| Compound | Symmetry | Case | Theory | Remark | Result |
|---|---|---|---|---|---|
| the gas-phase dissociative electron attachment e⁻ + InF3(CO) → InF3⁻ + CO | - | - | PBE0-D3(BJ)//ωB97X-D3(BJ) | not checked against measurements | reaction threshold energy from thermochemistry at 0 K -2.01 eV |
| single Mo adatom on one layer of pseudomorphic Pd on Cu(100) | - | - | PBEsol | the same calculation in r2SCAN+rVV10 missed its lab check on metal adatoms; the adatom is metastable, as it's lower once it enters or rearranges the surface; the adatom is partly embedded, or the surface buckles under it; functionals disagree on its spin; the added element's arrangement is assumed | energy of adsorption from the free atom (negative for stable adsorption) -4.440 eV |
| LuAl | Pbcm, orthorhombic | r2SCAN structure, axes c < a < b | PBEsol | - | ballistic conductance per unit area across the (111) plane 0.381 ×10¹⁵ S/m² |
| a-InGaZnO4 model prepared by cooling at 3 K/ps | - | O atom (bonded to 1 In, 1 Ga and 1 Zn; 3.31 Å from the defect) at an O vacancy holding one H (charge -1; as H on metal; the missing O was bonded to 2 In, 1 Ga and 1 Zn; nearest metals In at 1.3 Å, In at 2.1 Å, Ga at 2.3 Å, Zn at 2.7 Å and Ga at 3.4 Å) | r2SCAN | such values missed their lab check; a learned potential made the glass; metals trap two of the electrons, and in HSE06 such forms are almost never as stable as charge +1 | ¹⁷O C_Q 4.26 MHz; electric-field-gradient (EFG) asymmetry η 0.45 |
| amorphous Si3N4 surface bearing 4.3 fluorine atoms and 4.3 NH groups per square nanometer | - | etch step (*N)3SiF + COF2(g) → (*N)2SiF2 + *N(COF) (COF2 breaking the Si-N back bond), at the Si that starts bonded to F at 1.58, N at 1.73, N at 1.77 and N at 1.80 Å, whose 1.77 Å bond breaks, 1.16 nm² cell | r2SCAN+rVV10 | one patch of a glass that a learned potential made; one site of one small amorphous model; the surface is metastable, as it has a lower form | computed E_g of the thin slab before reaction, surface states included 4.04 eV; computed energy gap E_g of the thin slab with its surface states at the transition state 4.17 eV |
| amorphous In-Zn oxide (In:Zn = 2:1) | - | O atom (bonded to 2 In and 2 Zn; 3.46 Å from the defect) at interstitial H (charge +1; as a hydroxyl; nearest metals In at 2.6 Å, In at 2.6 Å, Zn at 2.7 Å, Zn at 2.8 Å and Zn at 3.0 Å) | HSE06 on r2SCAN geometries | such values missed their lab check; a learned potential made the glass; includes a lasting rearrangement of the glass; the sign means little, as η is near 1 | ¹⁷O C_Q 1.96 MHz |
| gas-phase reaction Ag(dmamp) → Ag + dmamp | - | dmamp: 1-dimethylamino-2-methyl-2-propoxo | r2SCAN-D4//PBE0-D3(BJ) | not checked against measurements | ΔH_diss(298 K) of the bond 187.6 kJ mol⁻¹ |
| aqueous [Cu(C5H7O2)(OH)(H2O)2] | - | square pyramidal, doublet, ligand bound by 2 carbonyl O; ligand, in any protonation state: acetylacetonate | B3LYP-D4/C-PCM with no outer waters | - | highest harmonic frequency 3844 cm⁻¹ |
| Σ5 (430)/(100) asymmetric tilt grain boundary with a [001] tilt axis in FCC Al | - | - | PBEsol | not checked against measurements | work of separation 1.75 J m⁻² |
| one cobalt atom on an unsupported 1H-WSe2 monolayer with two neighbouring selenium vacancies on the upper side | - | where it lands from below | r2SCAN+rVV10 | - | net Bader charge of Co 0.50 e; Hirshfeld magnetic moment of Co 1.72 μ_B; net magnetic moment (spin) 1 μ_B; nearest-neighbour Co–Se distance 2.27 Å; nearest-neighbour Co–W distance 2.65 Å |
| gas-phase dissociative ionization e⁻ + AlMe2(OSiH3) → AlMe2 + SiH3O⁺ (rearranged) + 2 e⁻ | - | - | r2SCAN-D4//ωB97X-D3(BJ) | not checked against measurements | reaction threshold energy from thermochemistry at 0 K 12.03 eV |
| substitutional chlorine impurity (Cl_O) in amorphous In-Ga-Zn-O of composition In:Ga:Zn = 10:1:1 | - | charge +1, as a chloride ion, with Cl bonded to In at 2.51 Å, In at 2.55 Å, Zn at 2.59 Å, In at 2.82 Å | r2SCAN | a learned potential made the glass | highest harmonic vibrational frequency of the defect atoms (host fixed) 276 cm⁻¹; Bader partial charge on that chlorine -0.64 e |
| perovskite CaTiO3 with 4 La for Ca and 4 Ga for Ti in 8 formula units | - | one quasi-random cell, stress-free, space group P1, pseudocubic axes a ≤ b ≤ c | r2SCAN+rVV10 | not checked against measurements; the perovskite cell's tilts and polarity may come from its cation order; the cell is polar, so this may be a frozen ferroelectric's response; includes local shifts around the defects | formal-charge ionic polarization 1.0 μC cm⁻² |
| α-cristobalite SiO2(101) with 4.9 Si-H per nm² | - | reaction Si-H* + MoOCl4 → Si-(MoOCl4·H)*, 1.63 nm² cell | r2SCAN+rVV10 | - | d(H–Mo) of the new bond in the product 1.65 Å; d(O–Si) of the new bond in the product 1.66 Å |
| β-MoSi2 | P6_222, hexagonal | substitutional Se on the Si site | DD-RSH-CAM | an unsure finite-size correction; a charge may not be stable; this method missed its lab check | (1+/2+) double donor level above the valence band 0.15 eV; (1+/2+) double donor level below the conduction band 0.21 eV; (0/1+) donor level above the valence band 0.17 eV; (0/1+) donor level below the conduction band 0.19 eV |
| [AlF3(OH)]⁻(aq) | - | tetrahedral, singlet | ωB97M-V/SMD//B3LYP-D4 with no outer waters | - | Al partial atomic charge (IAO) 1.65 e; average IAO charge per F ligand -0.68 e; q_IAO(OH ligand) -0.61 e; IAO charge on the most positive H 0.399 e |
| Ce-doped polar orthorhombic ZrO2 (Pca2₁) with Ce on 12.5% of cation sites | - | (001) film at +2% biaxial strain, one quasi-random Zr28Ce4O64 cell, single domain, axis 1 the long one and 3 along the polarization as counted from fluorite | PBEsol | not checked against measurements | C44 71 GPa; C55 56 GPa; C66 84 GPa |
| BCl3(a) → BCl2(a) + Cl(a) on the Rh(211) facet | - | - | r2SCAN+rVV10//rev-vdW-DF2 | the same calculation in rev-vdW-DF2 missed its lab check; the slab's lower magnetic state isn't used | forward activation barrier from the adsorbed reactant 0.05 eV; TS energy vs. gas-phase reactant -2.11 eV |
| interstitial H in amorphous In-Ga-Zn oxide (In:Ga:Zn = 3:1:1) | - | 168-atom sample no. 5, Fermi level at the conduction band minimum, against ½H2 | HSE06 | a learned potential made the glass; not checked against measurements | site-minimum formation energy, charge +1 -1.19 eV; formation energy E_f at the most favorable site for charge -1, with the -1 state restricted to the hydride 0.81 eV |
| 6-layer stack of H-MoTe2 in AbA BcB AbA BcB AbA BcB stacking | - | sites lettered from the bottom, anions in capitals | HSE06 on r2SCAN+rVV10 geometries | not checked against measurements | layer 6 contribution to the VBM (layers counted from the bottom) 3 %; CBM energy at 0.60 of the distance from Γ to K, referenced to the top-surface vacuum level -3.839 eV; fraction of the CBM state localized on layer 1 from the bottom 6 %; fraction of the CBM state localized on layer 2 from the bottom 15 %; fraction of the CBM state localized on layer 3 from the bottom 30 %; fraction of the CBM state localized on layer 4 from the bottom 24 % |
| amorphous In-Ga-Zn-O (In:Ga:Zn = 2:2:1) | - | In atom (bonded to 6 O; to 5 O without the defect; 3.18 Å from the defect) at interstitial H (charge -1; as a hydroxyl; nearest metals Ga at 2.5 Å, In at 2.7 Å, Ga at 3.2 Å, In at 3.2 Å and Ga at 3.5 Å) | r2SCAN | not checked against measurements; a learned potential made the glass; it may ionize in a larger cell; metals trap two of the electrons, and in HSE06 such forms are almost never as stable as charge +1; includes a lasting rearrangement of the glass; without the cell's charged background, about 0.2 eV higher per unit of positive charge; with the core hole its sign may differ | initial-state contribution to the In 1s binding energy shift from the average over In atoms in the defect-free film -0.28 eV; initial-state In 1s core-level binding energy shift relative to the same atom in the defect-free structure -0.22 eV |
| TiI4/purge/SiH3CH3/purge sequence for thermal TiSi2 ALD on C54-TiSi2(111) with Si termination | - | doses: 10 Pa for 2 s then 100 Pa for 10 s, with 5 s purges | a mean-field microkinetic model on r2SCAN+rVV10//rev-vdW-DF2 (worse than guessing on published processes) | this model missed its lab check; saturation is unsure, as dense layers rebuild the surface; no growth of TiSi2, with solid SiC favoured; that may be false, as this functional puts deposition too far uphill | net per-cycle Si growth at 100 °C 0.00 atoms/nm²; net per-cycle Ti growth at 100 °C 0.00 atoms/nm² |
| non-polar orthorhombic (Pbcn) HfO2 with Y on 6.25% of the cation sites and Nb on 6.25% of the cation sites | - | stress-free, one quasi-random Hf28Y2Nb2O64 cell | r2SCAN+rVV10 | - | Y effective coordination number 5.8; mean bond length around Y 2.222 Å; Hf effective coordination number 5.8; mean bond length around Hf 2.080 Å; Nb effective coordination number 5.5; mean bond length around Nb 1.983 Å |
| rutile-type TiO2 with 1 Ge substituted for Ti per 8 formula units | - | (110) film clamped to the lattice of MoO2, space group Cm, the ideal rutile cell's axes a ≤ b | PBEsol on r2SCAN+rVV10 geometries | this method missed its lab check; for one orientation of the dopants | high-frequency dielectric constant along a 6.05; clamped-ion permittivity along the b axis 6.05; high-frequency dielectric constant along c 7.69 |
| TaN(001)/a-HfO2/TaN(001) stack with 4.8 extra O atoms per nm² | - | O atom (bonded to 2 Hf at 2.01 to 2.10 Å and 1 Ta at 2.38 Å; 1.8 Å from the defect's centre; 2.2 Å into the amorphous HfO2 from the electrode's outer plane) at an O vacancy (3.8 Å into the amorphous HfO2 from the electrode's outer plane) in a stack | PBEsol ΔSCF on r2SCAN geometries | atoms' shifts narrowly missed their lab check; one small model of the interface; the stack has a lower, rebuilt form | defect-induced shift in the O 1s binding energy of the same atom 0.76 eV; initial-state contribution to the O 1s core-level shift relative to the same atom without the defect 0.51 eV; O 1s ΔBE, final-state part (with defect minus without, same atom) 0.25 eV |
| metal-insulator-metal stack of monoclinic (010) HfO2 with (001) TiN electrodes and an additional oxygen dose of 3.7 × 10¹⁴ atoms/cm² | - | Hf atom (bonded to 1 N at 1.99 Å and 5 O at 2.04 to 2.36 Å; bonded to the added N; 3.0 Å into the monoclinic HfO2(010) from the electrode's outer plane) at interstitial N (1.7 Å into the monoclinic HfO2(010) from the electrode's outer plane) in a stack | r2SCAN ΔSCF | atoms' shifts narrowly missed their lab check; one small model of the interface; includes a wider rearrangement of the stack; the oxide's binding energies are probably too high | Fermi-referenced Hf 4f binding energy of the solid minus the vacuum-referenced value for HfF4 gas -9.22 eV |
| gas-phase reaction SiH3(NEt2) → SiH2 + HNEt2 | - | - | transition-state theory on PBE0-D3(BJ) | not checked against measurements; the saddle lies below the separated products | log10 of the high-pressure-limit unimolecular rate constant k∞ in s⁻¹ at 200 °C -15.7; log10 of the high-pressure-limit unimolecular rate constant k∞ in s⁻¹ at 300 °C -10.6; log10 of the high-pressure-limit unimolecular rate constant k∞ in s⁻¹ at 400 °C -7.0 |
| Al/Co-terminated CoAl(110) with adsorbed AlH2I | - | - | detailed balance with unit sticking on rev-vdW-DF2 | this method missed its lab check on binding energies; some starts fell apart, so it may be short-lived | lg(k_des/s⁻¹) at T = 200 °C -21.6; lg(k_des/s⁻¹) at T = 300 °C -15.0; lg(k_des/s⁻¹) at T = 400 °C -10.4 |
| dissociative attachment of a free electron to an isolated ReCl molecule producing Re and Cl⁻ | - | - | ωB97M-V//ωB97X-D3(BJ) | not checked against measurements; includes a large, rough spin-orbit shift; a ground state's spin is unsure | reaction threshold energy from thermochemistry at 0 K -0.21 eV |
| 4H-SiC | P63mc | Cl on C's site next to interstitial H, 4H polytype, charge +1, spin 1/2, on the quasi-cubic site of C, about C1 symmetry, nucleus: Si with 4 C at 1.88 to 1.89 Å, 4.88 Å from the atom with the most spin | HSE06 | the isotropic part lacks core polarization | ²⁹Si principal hyperfine coupling constant (smallest in magnitude) -32.0 MHz; ²⁹Si hyperfine parameter A_2 (principal values ordered by magnitude) -32.2 MHz; largest-magnitude principal value of the ²⁹Si hyperfine tensor -35.6 MHz |
| a regular In-O bond near the interface of amorphous Al2O3 on bixbyite In2O3(001) | - | 0.3 Å into the amorphous Al2O3 from interface 1, total charge 0, reaction: In-O + H2 → In-H + H-O | r2SCAN+rVV10 | one path at one site in one model; the bonds that change differ from those named; not checked against measurements | forward activation energy 0.23 eV |
| InP(100)-(2×2), ending in P dimers with one H each | - | etch step *In + *PH + HF(g) + H2O(g) → *In-F + *PH-H + H2O(g) (HF splitting its H-F bond over In and PH, with H2O as the proton's relay), 1.39 nm² cell | RPBE//r2SCAN+rVV10 | not checked against measurements | energy barrier from the adsorbed state 0.87 eV; TS energy relative to separated reactants 0.36 eV; E_TS − E_products(ads) 0.70 eV |